DFT results

* tetragonal FeRhAl2 (P4/mmm): r2SCAN largest atomic magnetic moment 2.21 Bohr magnetons, energy advantage of parallel spin alignment over the best alternative arrangement -47 meV per magnetic atom
* orthorhombic TeO2 (Pbcn): HSE06 computed bandgap 4.47 eV; vs observed: TeO2 (amorphous): optical gap = 3.79 eV (UV optical absorption)
* hexagonal Nd3Co11B4 (P6/mmm): r2SCAN ρ_calc 8.48 g/cc, signed distance to the hull of all other phases (positive above) 73 meV/atom, density of states at the Fermi energy 0.71 per eV per atom
* tetragonal ZrCO4 (I41/amd): r²SCAN+rVV10 cell volume per atom 9.3 Å³/atom
* trigonal NaSc5Ti2VN9 (P3m1): r2SCAN formation enthalpy -1.84 eV/atom
* rhombohedral MgScAlHfO6 (R3), (0001) surface plane: r2SCAN surface energy σ 1.52 J/m2
* rhombohedral LiCrTc2O6 (R3), (0001) surface plane: r²SCAN+U (remark: may be polar) surface energy σ 1.38 J/m2
* hexagonal Ta6AuC5 (P63/mmc): r2SCAN cell volume per atom 12.3 Å³/atom
* orthorhombic Sc6Si (Pbcm): r2SCAN (remark: the magnetic order is undecided) magnetic moment per atom 0.46 μB per atom
* LaTiVO6 (P-1): r2SCAN formation enthalpy -3.25 eV/atom
* Ti2O3 (C2/c): r²SCAN+U formation enthalpy -3.13 eV/atom; vs observed: Ti2O3 (corundum, R-3c): formation enthalpy = -367 kcal/mol
* HfMoRu (P2/m): r2SCAN formation enthalpy -0.42 eV/atom